Computed values

Rh_4 cluster on the clean m-ZrO2(-111) surface, most stable 3D or vertical isomer by r²SCAN+rVV10 => minimum Rh-Rh interatomic distance in the cluster 2.41 Å, min. distance to a surface oxygen atom 2.14 Å, Bader charge transfer from the cluster to the support (positive when the cluster loses electrons) 0.10 e, cluster net spin magnetic moment from Hirshfeld analysis 1.9 μB, E_adh, frozen free-cluster reference (positive = bound) 5.67 eV